Simulation summary

crystal; symmetry; method; result
Na3VTe4; No. 217; HSE06; volume 30.9 Å³ per atom
Ag2UF8; No. 139; PBEsol; lowest optical phonon at the zone centre (negative if imaginary) -54.28 cm⁻¹